DFT results

DFT (r2SCAN) gives rhodium in an interstitial position (Rh_{i}) in GaN (net spin 1 μB at charge 0 and 0 μB at charge -1, in a metastable form at charge 0) (remark: such values missed their lab check) a relaxation energy (charge 0, from the geometry of charge -1) of 0.53 eV, a Huang Rhys factor (charge 0, from the geometry of charge -1) of 11, an effective phonon energy (charge 0, along the 0/-1 configuration coordinate) of 43 meV, a relaxation energy (charge -1, from the geometry of charge 0) of 0.51 eV, a Huang Rhys factor (charge -1, from the geometry of charge 0) of 10 and an effective phonon energy (charge -1, along the 0/-1 configuration coordinate) of 41 meV. ωB97M-V//PBE0-D3(BJ) gives the gas-phase reaction Si(OEt)4 + H2O → Si(OH)(OEt)3 + EtOH (remark: not checked against measurements) a reaction enthalpy at 298 K of 6.6 kJ/mol, a Gibbs energy of reaction at 298 K and 1 bar of -6 kJ/mol, a Gibbs energy of reaction at 500 K and 1 bar of -16 kJ/mol and a Gibbs energy of reaction at 700 K and 1 bar of -27 kJ/mol. HSE06 on r²SCAN geometries gives a Zn atom (bonded to 4 O; to 5 O without the defect; 2.69 Å from the defect) at an O vacancy (charge +2; the missing O was bonded to 2 Ga and 2 Zn; nearest metals Ga at 2.2 Å, Ga at 2.4 Å, Zn at 2.5 Å, Zn at 2.7 Å and Ga at 3.0 Å) in amorphous Ga-Zn oxide (Ga:Zn = 5:1) (remark: such values missed their lab check; a learned potential made the glass; includes a lasting rearrangement of the glass) a quadrupole coupling C_Q of ⁶⁷Zn of 40.6 MHz. r²SCAN ΔSCF on r²SCAN+rVV10 geometries predicts that an O atom (bonded to C, and to Hf of the surface; O-C 1.18 Å, O-surface Hf 2.43 Å) of intact adsorbed CoCp(CO)2 on (-111)-oriented monoclinic HfO2 after surface hydroxylation (2.3 × 10¹⁴ terminal and 2.3 × 10¹⁴ bridging OH groups/cm²) (coverage 0.76 per nm²) (remark: not checked against measurements; a bond of the surface opens) has an initial-state part of the O 1s shift (relative to O bonded to C in gaseous CoCp(CO)2) of 0.40 eV. optB88-vdW//rev-vdW-DF2 predicts that AlHCl2 on the Al-terminated (001) surface of θ-phase CuAl2 (remark: the same calculation in rev-vdW-DF2 missed its lab check) has an adsorption energy (negative if bound) of -1.76 eV and a formation energy (against Al(s), HCl(g) and H2(g)) of -3.67 eV. ωB97M-V/C-PCM//B3LYP-D4 predicts that the aqueous oxidation of the Si-H bond of Si(OSiH3)2(SiH3)-H (a cluster model of silicon's native oxide) by peracetic acid (3 further explicit waters, etchant at 1 mol/L, multistep oxidation) (remark: this method missed its lab check) has a Gibbs energy of the reactant complex relative to the separated reactants (25 °C) of 35.9 kJ/mol, a Gibbs energy of the first transition state relative to the separated reactants (Si-O forms and 2 H transfers, 25 °C) of 83.9 kJ/mol, a Gibbs energy of the intermediate relative to the separated reactants (adduct, 25 °C) of 73.7 kJ/mol, a Gibbs energy of the second transition state relative to the separated reactants (H-O forms, Si-H breaks, O-O breaks and H transfer, 25 °C) of 114.3 kJ/mol and a Gibbs energy of the product complex relative to the separated reactants (25 °C) of -430.5 kJ/mol. transition-state theory on r²SCAN-D4//PBE0-D3(BJ) predicts that the gas-phase reaction NbCl5 + HF → NbFCl4 + HCl (remark: not checked against measurements; the barrier from the reactants' complex may be much higher) has a log10 of the rate per molecule in s⁻¹ under 100 Pa of the co-reactant (200 °C) of 4.1, a log10 of the rate per molecule in s⁻¹ under 100 Pa of the co-reactant (300 °C) of 3.9 and a log10 of the rate per molecule in s⁻¹ under 100 Pa of the co-reactant (400 °C) of 3.8. rev-vdW-DF2 predicts that the band of the symmetric B-H stretch of BH3 bonded to Si (one mode per cell) at the reacting site after the step B2H6(g) → BH3* + BH3(g) (at an adatom and the nearest rest atom (bare Si and bare Si)) on clean Si(111)-2×2 with adatoms (1.5 nm² cell) (remark: the product may have lower forms) has a mean length of the stretching bonds of 1.224 Å. ωB97M-V//ωB97X-D3(BJ) gives O-atom loss on electron ionization of gaseous GaOCl (products: GaCl⁺ + O + 2 e⁻) (remark: not checked against measurements) a thermochemical threshold energy at 0 K of 12.81 eV. r²SCAN-D4//ωB97X-D3(BJ) predicts that the gas-phase dissociation SiF(NCO) → Si(NCO) + F (remark: not checked against measurements) has a bond dissociation energy at 0 K of 6.22 eV. DD-PBE0 on HSE06 geometries predicts that a magnesium substitutional on zirconium (Mg_{Zr}) in monoclinic ZrO2 in P2_1/c (charge -1, spin 1/2, about C1 symmetry, nucleus: Zr with 7 O at 2.03 to 2.25 Å, 2.2 Å from the atom with the most spin) (remark: this charge is never the stable one; the isotropic part lacks core polarization) has an axial ⁹¹Zr hyperfine coupling b (A∥ = a + 2b) of 0.64 MHz. ωB97M-V//r²SCAN+rVV10 gives the etch reaction AlF3(s) + 2 THF(g) → AlF3(THF)2(g) of crystalline AlF3 in R-3c (remark: only r2SCAN+rVV10 has a lab check's verdict) an overall reaction energy per atom removed of 0.72 eV. PBEsol on HSE06 geometries gives a manganese substitutional on silicon (Mn_{Si}) in beta-Si3N4 (charge -2, spin 5/2, about Cs symmetry, nucleus: Si with 4 N at 1.65 to 1.76 Å, 3.13 Å from the atom with the most spin, mean of 2 alike) (remark: the isotropic part lacks core polarization) an isotropic ²⁹Si hyperfine coupling a of -4.86 MHz and an axial ²⁹Si hyperfine coupling b (A∥ = a + 2b) of -0.46 MHz. PBE0-D3(BJ) predicts that gaseous SiH3(NEt2) has a shortest Si-H distance (centre to ligand) of 1.486 Å, a longest Si-H distance (centre to ligand) of 1.497 Å, a Si-N distance (centre to ligand) of 1.716 Å, an intrinsic atomic orbital charge on the central Si of 0.78 e and a Bader charge on the central Si of 2.83 e. LDA + Kubo-Greenwood on PBEsol geometries gives random substitution of silicon by germanium in TiSi2 in Fddd (6.2 per 100 lattice sites, or 9% of the Si sites, atoms at rest, averaged over directions) (remark: not checked against measurements; the extrapolation to zero broadening is over 20% unsure; unreliable and perhaps mostly an artifact, as the method gives even the perfect crystal a sizable resistivity) a residual resistivity of 3.2 μΩ cm and a residual resistivity per defect concentration of 0.52 μΩ cm per % of sites. transition-state theory on rev-vdW-DF2//r²SCAN+rVV10 gives the reaction Ru(dmbd)(CO)3 → Ru(dmbd)(CO)2* + CO* (Ru(dmbd)(CO)3 = tricarbonyl(2,3-dimethylbutadiene)ruthenium) at a full inhibitor layer of acetylacetone (enol) (bound by Hacac → C5H7O2* + ½ H2; 2.7 per nm²), less one molecule per cell, on bare Cu(111) slab (1.48 nm² cell, gas at 10 Pa) (remark: not checked against measurements; from a constrained structure, not a true saddle; the inhibitors move aside, over an unknown barrier; with estimated vibrations) a Arrhenius activation energy of the reaction from the adsorbed state (250 °C) of 0.56 eV, a log10 of the rate constant of the reaction from the adsorbed state in s⁻¹ (250 °C) of 5.7, a log10 of the reverse rate constant in s⁻¹ (250 °C) of 7.2 and a log10 of the forward rate per site in s⁻¹, ignoring the reverse reaction (250 °C) of -1.9. harmonic transition-state theory on RPBE//rev-vdW-DF2 gives the reaction CH3CH2C(O)CHCHCHCH* → CH3CH2C(O)CHCHCHC* + H* on Ru(0001) a log10 of the forward rate constant in s⁻¹ (200 °C) of 9.3, a log10 of the forward rate constant in s⁻¹ (300 °C) of 10.0, a log10 of the forward rate constant in s⁻¹ (400 °C) of 10.4 and a log10 of the backward rate constant in s⁻¹ (300 °C, per site at unit coverages) of 6.5. DFT (r2SCAN) gives an In atom (neighbours O at 2.08, 2.08, 2.09, 2.12 and 2.28 Å; nearest metal Ga at 3.00 Å; 2.53 Å from the defect) at an O vacancy holding two H (charge +1; as two H on metals; the missing O was bonded to 3 In and 1 Zn; nearest metals Zn at 1.7 Å, In at 2.3 Å, In at 2.3 Å, In at 2.5 Å and Zn at 3.0 Å) in amorphous-phase InGaZnO4 (remark: a learned potential made the glass; the structure isn't a minimum in HSE06; this method's Ga and In couplings were 30 to 70% too small in two measured radicals; the isotropic part lacks core polarization; this form is never the stable one in HSE06) an isotropic ¹¹⁵In hyperfine coupling of -24.1 MHz, a principal ¹¹⁵In hyperfine value (smallest in size) of -20.6 MHz, a principal ¹¹⁵In hyperfine value (middle in size) of -25.5 MHz and a principal ¹¹⁵In hyperfine value (largest in size) of -26.2 MHz. HSE06 on r²SCAN+rVV10 geometries predicts that monoclinic (P21/c) ZrO2 with Sn on 25% of the cation sites (stress-free, one quasi-random Zr24Sn8O64 cell) (remark: not checked against measurements) has a highest filled level relative to the polar Pca21 phase's (aligned at the anions) of 0.02 eV and a lowest empty level relative to the polar Pca21 phase's (aligned at the anions) of 0.01 eV. r²SCAN+rVV10 predicts that F2 adsorbed on the clean TiN(100) surface (coverage 0.86 per nm², reacted: split into 2 × F (on Ti), 1 F-F bond opened) (remark: this method missed its lab check) has a reactive adsorption energy from the gas (negative if exothermic) of -9.23 eV. transition-state theory on HSE06-D3(BJ)//r²SCAN+rVV10 predicts that (1,3-cyclohexadiene)(p-cymene)ruthenium adsorbed on a full inhibitor layer of (dimethylamino)trimethylsilane (bound by SiMe3(NMe2) + H* → SiC3H9* + C2H7N; 2.8 per nm²), less one molecule per cell, on amorphous SiO2 with 4.1 OH per 100 Å² of surface (1.45 nm² cell, gas at 10 Pa) (remark: not checked against measurements; one patch of a glass that a learned potential made; the slab has a lower form; with estimated vibrations) has a log10 of the equilibrium fractional coverage by the intact molecule, ignoring reactions (250 °C) of -6.7. rev-vdW-DF2 predicts that cyclo[C(CHCH2)CCCHCH] adsorbed on Si-terminated NiSi2(111) (remark: this method missed its lab check) has a formation energy (against CH4(g) and H2(g)) of 8.15 eV. DFT (r2SCAN) predicts that Lu-substituted AlN in the layered hexagonal phase, kept flat, with Lu at 16.7% cation-site occupancy (stress-free, one quasi-random Al40Lu8N48 cell) (remark: not checked against measurements) has a lattice constant a of 3.388 Å and a lattice constant c of 4.317 Å. HSE06 (relaxed in HSE06) predicts that the O2 interstitial in amorphous In-Zn oxide with a cation ratio of In:Zn = 1:2 (at a site beside a void where it rests at charge 0 as a triplet O2 molecule, with O bonded to no metal, and O bonded to Zn at 2.34 Å, Zn at 2.44 Å, Fermi level at the conduction band minimum, against O2 gas) (remark: a learned potential made the glass; not checked against measurements, and a related check on crystals missed; without dispersion; one site in one model) has a formation energy (charge -1) of 0.81 eV and a formation energy (charge -2) of 0.54 eV. hybrid DFT (HSE06) predicts that Sn-doped polar orthorhombic (Pca2_1) ZrO2 with Sn on 6.25% of the cation sites and uncompensated vacancies on 3.12% of the O sites (stress-free, one quasi-random Zr30Sn2O62 cell, single domain, axis 1 the long one and 3 along the polarization as counted from fluorite) (remark: not checked against measurements) has an elastic constant C11 of 310 GPa, an elastic constant C22 of 356 GPa, an elastic constant C33 of 357 GPa, an elastic constant C23 of 117 GPa, an elastic constant C13 of 85 GPa and an elastic constant C12 of 109 GPa. r²SCAN+rVV10 on rev-vdW-DF2 geometries gives Fe adatom on free-standing 1L 1H-TaS2 with one V_Ta point defect (remark: this method missed its lab check; noisy, as this method makes the sheet falsely magnetic) a binding energy (at its deepest site, against the free atom, positive if bound) of 8.22 eV and an energy relative to an adatom on the pristine sheet (at its deepest site) of -4.26 eV. rev-vdW-DF2 predicts that BOH(ads) on W(110) has a net Bader charge on the adsorbate of -0.44 e, a work function change on adsorption (one adsorbate per 1.14 nm²) of -0.10 eV and a highest harmonic wavenumber of the adsorbate of 3670 cm-1. r²SCAN with a full core hole predicts that an O atom (neighbours Ga at 1.84 Å (which has 4 O), Zn at 1.94 Å (5 O), In at 2.33 Å (5 O), In at 2.36 Å (6 O)) in amorphous oxide with a metal composition of In:Ga:Zn = 3:1:2 (defect-free, quenched sample 2, 1 eV broadening, energy scale calibrated to ZnO's measured peak) (remark: such values missed their lab check; a learned potential made the glass) has an onset of the O K-edge absorption (where the cross-section reaches 0.25 Mb) of 532.11 eV, a centroid of the O K-edge absorption (over 528 to 548 eV) of 538.60 eV, a peak energy of the O K-edge absorption (1st of 4 peaks) of 533.8 eV, a peak energy of the O K-edge absorption (2nd of 4 peaks) of 535.4 eV, a peak energy of the O K-edge absorption (3rd of 4 peaks) of 538.8 eV and a peak energy of the O K-edge absorption (4th of 4 peaks) of 547.2 eV. r²SCAN on r²SCAN+rVV10 geometries predicts that a surface Ti atom (bonded to 5 O, and to F of the adsorbate; 0.7 Å below the adsorbate-free surface's top heavy atom; one of 2 alike) beside reacted MoF6 (split into F5Mo (on O and Ti) and F (on Ti)) on clean anatase-TiO2(101) slab (coverage 0.86 per nm²) (remark: other products may be lower) has a Bader charge of Ti (ground state) of 2.31 e and a Bader charge of Ti (with the core hole, counting its charge) of 2.12 e. DFT (r2SCAN) gives a Zn atom (neighbours O at 1.92, 1.98, 2.03 and 2.05 Å; nearest metal Zn at 2.85 Å; 4.3 Å from the defect) at an O vacancy (charge +1; the missing O was bonded to 2 Ga and 1 Zn; nearest metals Ga at 1.6 Å, Zn at 2.0 Å, Ga at 2.9 Å, Zn at 3.0 Å and Ga at 3.4 Å) in amorphous Ga-Zn oxide (Ga:Zn = 1:5) (remark: not checked against measurements; a learned potential made the glass; the isotropic part lacks core polarization; this form is never the stable one in HSE06) an isotropic ⁶⁷Zn hyperfine coupling of 10.1 MHz, a principal ⁶⁷Zn hyperfine value (smallest in size) of 9.5 MHz, a principal ⁶⁷Zn hyperfine value (middle in size) of 9.7 MHz and a principal ⁶⁷Zn hyperfine value (largest in size) of 11.2 MHz. HSE06 (relaxed in HSE06) predicts that missing oxygen atom in the amorphous In2O3 network (180-atom sample no. 4, Fermi level at the conduction band minimum, against ½O2) (remark: a learned potential made the glass; not checked against measurements; corrected for the glass's own relaxation) has a formation energy at the most stable site (charge 0) of 2.30 eV. optB88-vdW//rev-vdW-DF2 predicts that the reaction MoO2(acac)2* + O* → MoO2(CH3C(O)CC(CH3)O)(acac)* + OH* on Mo(110) (acac: acetylacetonate) (remark: this method puts whole depositions too far uphill; close to its periodic image, so may depend on the cell's size) has a reaction energy (each species adsorbed separately) of 0.14 eV.